Computed values

[r2SCAN+rVV10] C34H32CoN6O6 (P-1): μ0M = 0.048 T
[r2SCAN+U+rVV10] VIBr3 (Pmn2_1): μ0M = 0.066 T
[r2SCAN] CrMn5 (Cmmm): μ0M = 0.046 T, spin polarisation at the Fermi level = 16 %
[r2SCAN] Zr2CuAl3 (R-3m): μ0M = 0.17 T, spin polarisation at the Fermi level = -19 %
[r2SCAN] SrEuCl2F2 (P4mm): μ0M = 0.69 T
[r2SCAN] Ba2Sr3Sn4 (P2_1/c): μ0M = 0.028 T, spin polarisation at the Fermi level = -37 %
[r2SCAN] Fe2Rh (I4/mmm): μ0M = 2.12 T, spin polarisation at the Fermi level = -55 %
[r2SCAN+U] Ca2CoNpO6 (P2_1/c): μ0M = 0.37 T
[r2SCAN] Ca5Ge3F (I4/mcm): μ0M = 0.048 T, spin polarisation at the Fermi level = -39 %
[r2SCAN] TaCoRh2 (P4/mmm): μ0M = 0.34 T, spin polarisation at the Fermi level = -63 %
[r2SCAN] Sr2Rh4SnSb3 (P-4m2): μ0M = 0.030 T, spin polarisation at the Fermi level = 6 %
[r2SCAN+rVV10] Tl2Y2PaSe6 (C2/m): μ0M = 0.034 T
[r2SCAN] AmI2·2H2O (C2/c): μ0M = 0.51 T
[r2SCAN] Li4Pu3ZrSe8 (R-3m): μ0M = 0.50 T, spin polarisation at the Fermi level = 100 %
[r2SCAN+rVV10] C14H16N6NiO4S2 (P-1): μ0M = 0.053 T
[r2SCAN] AuCr4Se8 (F-43m): μ0M = 0.43 T, spin polarisation at the Fermi level = 25 %
[r2SCAN+U] LaCr2AmO6 (Pmc2_1): μ0M = 0.60 T
[r2SCAN] Ag4BiF8 (R-3m): μ0M = 0.049 T, spin polarisation at the Fermi level = -100 %
[r2SCAN] La2CrC2 (P4_2/mnm): μ0M = 0.13 T, spin polarisation at the Fermi level = -1 %
[r2SCAN+U] Ba2AgNi3F12 (C2/m): μ0M = 0.046 T
[r2SCAN+rVV10] Ba2SrCu (Cmcm): μ0M = 0.020 T, spin polarisation at the Fermi level = 39 %
[r2SCAN] MnNi6Ir2 (P-1): μ0M = 0.94 T, spin polarisation at the Fermi level = -42 %
[r2SCAN] Tl6RuF12 (P-1): μ0M = 0.063 T
[r2SCAN] Na3UNp2N6 (C2/m): μ0M = 0.33 T
[r2SCAN] Nb3Fe8Al (R3m): μ0M = 1.16 T, spin polarisation at the Fermi level = 28 %
[r2SCAN] Ba2CuSn2F14 (C2/c): μ0M = 0.040 T
[r2SCAN] Ti2FeCo3 (P-3m1): μ0M = 1.01 T, spin polarisation at the Fermi level = 56 %
[r2SCAN+rVV10] FrEuCl3 (I4/mcm): μ0M = 0.47 T
[r2SCAN+U+rVV10] RbNa2VCl6 (R3): μ0M = 0.089 T
[r2SCAN] Ra2AlAmO5 (P2_1): μ0M = 0.45 T
[r2SCAN+U] V4O3F9 (P1): μ0M = 0.17 T
[r2SCAN+rVV10] C40H28MnN2O6 (P-1): μ0M = 0.079 T